Computed values

| crystal | space group | case | method | result |
|---|---|---|---|---|
| Na3Au2Pb | Fmm2 | - | DFT (r2SCAN) | crystal density 7.65 g/cm3; E_hull (compound itself excluded from the hull) 14 meV/atom; D(E_F) 0.23 per eV per atom |
| ordered GeTe0.2Se0.8 | R3m | - | hybrid DFT (HSE06) | calculated direct gap E_g^dir 0.78 eV; calculated E_g^SOC 0.45 eV |
| WMoNiP3 | C2/m | - | DFT (r2SCAN) | crystal density 8.53 g/cm3; E_hull (compound itself excluded from the hull) 65 meV/atom; cohesive energy E_c 5.24 eV/atom; D(E_F) 0.41 per eV per atom |
| Bi7NbAs8S24 | P1 | - | r2SCAN+rVV10 | crystal density 5.09 g/cm3; E_hull (compound itself excluded from the hull) 72 meV/atom; cohesive energy E_c 3.38 eV/atom |
| ReTe2 | P-1 | - | r2SCAN+rVV10 | magnetization M 0.00 μB/atom |
| Ti3RhC2 | P6_3/mmc | (10-10) surface plane | DFT (r2SCAN) | surface formation energy 2.14 J/m^2 |
| Li2MgIr | P-43m | - | DFT (r2SCAN) | formation energy from the elements -0.15 eV/atom |
| Ga8Ge3SbBr32 | C2/m | - | rev-vdW-DF2 | crystal density 3.96 g/cm3; E_hull (compound itself excluded from the hull) 34 meV/atom |
| alpha-Sn | Fd-3m | - | r2SCAN+rVV10 | magnetization M 0.00 μB/atom |
| Hf2NiGa3 | Cm | - | DFT (r2SCAN) | crystal density 10.75 g/cm3; E_hull (compound itself excluded from the hull) 28 meV/atom; cohesive energy E_c 4.91 eV/atom; D(E_F) 0.40 per eV per atom |
| PbInTe2 | R-3m | (10-17) surface plane | r2SCAN+rVV10 | surface formation energy 0.41 J/m^2 |
| Cs12KAu4 | Im-3 | - | DFT (r2SCAN) | volume per atom 78.7 Å³/atom |
| CuAu-ordered GaAs0.5P0.5 | P-4m2 | - | DD-r2SCANH with spin-orbit coupling | DD-r2SCANH minimum direct gap minus fundamental gap 0.00 eV |
| CaAgBi2 | P4/nmm | (001) surface | r2SCAN+rVV10 | surface formation energy 0.57 J/m^2 |
| Cu2InO4 | C2/m | - | DFT (r2SCAN) | crystal density 6.30 g/cm3; E_hull (compound itself excluded from the hull) 216 meV/atom; cohesive energy E_c 3.97 eV/atom; D(E_F) 0.28 per eV per atom |
| VCrB4 | P6/mmm | (20-23) surface | DFT (r2SCAN) | surface formation energy 2.62 J/m^2 |
| Ti2Nb3Mo4 | I4/mmm | - | DFT (r2SCAN) | magnetization M 0.00 μB/atom |
| Sr3Nb2O7 | I4/mmm | (001) surface plane | DFT (r2SCAN) | work function 1.85 eV |
| CaMn2F6 | P-31m | (10-11) surface plane | DFT (r2SCAN) | surface formation energy 0.51 J/m^2 |
| BaZnGeSe4 | Ama2 | V_Se^0 defect | r2SCAN+rVV10 | change in net spin moment caused by a single vacancy 0.00 Bohr magnetons |
| Mg2ZnS3 | Cc | - | the study of doping limits (r2SCAN+rVV10, against HSE06's band edges) | n-type Fermi-level pinning position below the conduction band edge 0.18 eV; p-type Fermi level limit above E_v 0.26 eV |
| Lu2GeO5 | C2/c | - | hybrid DFT (HSE06) | calculated bandgap energy 5.55 eV |
| Y7AlNb8O32 | P1 | - | r2SCANh | magnetization M 0.00 μB/atom |
| Ni2Pt3 | Cmmm | - | DFT (r2SCAN) | volume per atom 13.6 Å³/atom |
| TiFe6Ga6 | Immm | - | DFT (r2SCAN) | volume per atom 13.7 Å³/atom |
| HfAsSe | Immm | (011) surface plane | r2SCAN+rVV10 | surface formation energy 0.74 J/m^2 |
| Gd7TmGa8O24 | Cm | (120) surface | DFT (r2SCAN) | surface formation energy 1.39 J/m^2 |
| NaMg4P3 | P4/mmm | - | r2SCAN+rVV10 | volume per atom 22.4 Å³/atom |
| defect chalcopyrite CdGa2Te4 | - | - | r2SCAN+rVV10 | effective static dielectric constant seen by a point charge 11.4 |
| TiSi2O6 | C2 | - | DFT (r2SCAN) | formation energy from the elements -3.07 eV/atom |
| Ca3SnV4(PO4)8 | Cm | - | r2SCAN+U | bulk modulus 73 GPa |
| Ca16CoSi7O32 | P1 | - | r2SCAN0 | formation energy from the elements -3.23 eV/atom |